First-principles data

orthorhombic RbMgAuSe₂ (Cmme); r2SCAN+rVV10; elastic constant (C11) 44.1 GPa; elastic constant (C12) 9.1 GPa; elastic constant (C13) 16.7 GPa; elastic constant (C22) 48.6 GPa; elastic constant (C23) 23.9 GPa; elastic constant (C33) 37.5 GPa
NbVS4 (Cmm2); r2SCAN+rVV10 (remark: elastically unstable); elastic constant (C11) 181 GPa; elastic constant (C12) 10.4 GPa; elastic constant (C13) 55.3 GPa; elastic constant (C22) 42.9 GPa; elastic constant (C23) 4.6 GPa; elastic constant (C33) 175 GPa
orthorhombic AuF₄ (Fdd2); r²SCAN; elastic constant (C44) 9.1 GPa; elastic constant (C55) 5.0 GPa; elastic constant (C66) 32.3 GPa
Sr3InO (C2/c); r2SCAN+rVV10; elastic constant (C44) 14.9 GPa; elastic constant (C55) 7.8 GPa; elastic constant (C66) 13.5 GPa; elastic constant (C15) 4.6 GPa; elastic constant (C25) 2.7 GPa; elastic constant (C35) -7.8 GPa